Calculated properties

Compound & Symmetry & Case & Functional & Remark & Result \\
\hline
AlCu₂Ca & R-3m, No. 166 & (11-20) surface plane, 12.6 Å film & r²SCAN & - & near-Fermi-level density of states (DOS, window half-width ≈ 0.2 eV) 0.521 states/eV per atom \\
MgLiH₃ & R-3, No. 148 & (11-20) surface plane, 5.0 Å film & HSE & - & VBM depth below vacuum 5.6 eV \\
GaIr₂YCa & C2, No. 5 & neutral missing Ir atom (v(Ir)), 35-atom cell, from the pure elements & GGA-PBEsol & - & defect formation enthalpy ΔHf 1.6 eV \\
NbZr₂ & P4/nmm, No. 129 & (001) surface plane, 11.3 Å film & r²SCAN & - & ⟨dNN⟩ 2.949 Å; distance between the top and bottom atomic planes of the slab 9.071 Å; minimum interatomic distance 2.769 Å \\
Cu₃Au₂ & - & (001)-oriented film, about 15 Å thick, with Ag for the outermost Au & HSEsol+SOC & - & vacuum work function 4.2 eV \\
AuAl & P-6m2 & Ge substituting for Al, 1 in 12 & PET-OMat-S (machine-learned potential) & - & substitution energy 0.9 eV \\
Al₄Rh₃ & R-3m, No. 166 & (0001) surface plane, 20.2 Å film & HSE & - & vacuum work function 4.5 eV \\
Pd₃PtCa₂Si₄ & P-4m2, No. 115 & neutral Ca antisite on the Pd site (Ca(Pd)) (4-fold site), 40-atom cell, from the pure elements & r2SCAN+SOC & doubtful: it includes the strain energy of another functional's geometry & defect formation enthalpy ΔHf 1.8 eV \\
Sn₄ZrS₂Se₈ & P3m1, No. 156 & neutral Se antisite on the Sn site (Se(Sn)) (site 1 of 4), 45-atom cell, from the pure elements & r2SCAN+D3(BJ) & - & defect formation enthalpy ΔHf 2.2 eV \\
RaLi₂GeTe₄ & I-42m, No. 121 & - & MS0 & - & electron effective mass 0.35 m_e \\
Rh₃Ir & I4/mmm, No. 139 & (100) surface plane, 5.7 Å film & GGA-PBEsol & - & near-Fermi-level density of states (DOS, window half-width ≈ 0.2 eV) 1.403 states/eV per atom \\
Pt₆Cr₂B & Fm-3m, No. 225 & - & MACE-MPA-0 (machine-learned potential) & - & volume per atom 15 A^3/atom \\
SnSc₄GeN & Cmcm, No. 63 & - & GGA-PBEsol & - & near-Fermi-level density of states (DOS, window half-width ≈ 0.4 eV) 0.641 states/eV per atom; ΔH_mix relative to Sc₄Sn₂N (I4/mmm) and Sc₄Ge₂N (I4/mmm) 16.09 meV atom⁻¹ \\
Hg5SeTe4 & I-4 & (100) surface, 20.3 Å film & r2SCAN+D3(BJ) & - & VBM depth below vacuum 5.2 eV \\
PbCdHg2Se4 & I-42m & - & GGA-PBEsol & - & enthalpy of formation -0.3 eV per atom \\
Ga₄AuPt₃Ba₂ & P-4m2, No. 115 & - & GGA-PBEsol & - & near-Fermi-level density of states (DOS, window half-width ≈ 0.4 eV) 0.545 states/eV per atom \\
AuPd₄Ba₂Ge₃ & P-4m2, No. 115 & neutral Pd antisite on the Ge site (Pd(Ge)) (4-fold site), 30-atom cell & N12 & - & near-Fermi-level density of states (DOS, window half-width ≈ 0.4 eV) 0.504 states/eV per atom \\
NaBaGaF6 & P312 & neutral F interstitial, 27-atom cell & GGA-PBEsol & - & computed width of the largest electronic gap close to EF 5.098 eV; computed HOMO-LUMO energy gap ΔEHL 1.122 eV \\
Ni₈Co₃ & C2/m, No. 12 & (100) surface plane, 3.8 Å film & GGA-PBEsol & - & vacuum work function 4.8 eV \\
Au₄Rh & I4/m, No. 87 & (100) surface plane, 9.5 Å film & r²SCAN & - & near-Fermi-level density of states (DOS, window half-width ≈ 0.2 eV) 0.933 states/eV per atom \\
Hf6CuZn5 & C2/m & neutral Hf vacancy (next to 1 Cu and 7 Zn), 24-atom cell, from the pure elements & LDA & doubtful: it includes the strain energy of another functional's geometry & defect formation enthalpy ΔHf 2.1 eV \\
Zn₂HgTe₃ & Imm2, No. 44 & (010) surface plane, 6.6 Å film & HSE & - & computed bandgap 2.0 eV \\
Bi₂PtNiO₈ & P2/m, No. 10 & substitutional Sn on the Bi site (Sn(Bi)), 1 in 4 & LDA & - & near-Fermi-level density of states (DOS, window half-width ≈ 0.4 eV) 0.424 states/eV per atom; degree of spin polarisation around EF -7.11 %; total spin magnetic moment of the cell 2.768 μB; max. atomic spin moment ms 0.956 μB \\
RhAsTe & Pca2₁, No. 29 & (100) surface plane, 9.2 Å film & HSE & - & computed Eg (direct) 0.649 eV \\
Sc5O2 & C2/c & - & MS0 & - & near-Fermi-level density of states (DOS, window half-width ≈ 0.4 eV) 0.952 states/eV per atom \\
GaAuTe₃ & P-1, No. 2 & - & LDA & - & computed bandgap 0.0 eV \\
Al₃NbTi₂ & P-3m1, No. 164 & - & SevenNet-l3i5 (machine-learned potential) & - & stiffness matrix element C11 166.2 GPa; stiffness matrix element C12 117.2 GPa; stiffness matrix element C13 64.11 GPa; stiffness matrix element C33 235.0 GPa; stiffness matrix element C44 10.08 GPa \\
Cr₂Ti & Fd-3m, No. 227 & substitutional Sb on the Ti site (Sb(Ti)), 1 in 8 & r²SCAN & - & near-Fermi-level density of states (DOS, window half-width ≈ 0.4 eV) 0.601 states/eV per atom \\
AuPd₂AgO₄ & P2/m, No. 10 & substitutional S on the O site (S(O)) (3-fold site), 1 in 12 & r²SCAN & - & a-axis lattice constant 6.360 Å; unit-cell parameter b 3.067 Å; lattice constant c 6.462 Å; average distance from the dopant site to its 3 nearest neighbors 2.238 Å; change in cell volume per atom 3.071 % \\
ErMnO3 & Pnma & - & r²SCAN & - & net spin moment 1.4 μ_B/atom \\
RhLaAsO & P4/nmm, No. 129 & (100) surface plane, 6.1 Å film & LDA & - & vacuum work function 3.9 eV \\
Al₆Co₅Ru & Cmmm, No. 65 & - & SevenNet-0 (machine-learned potential) & - & softest optical mode frequency at q = 0 (negative if unstable) 102.6 1/cm \\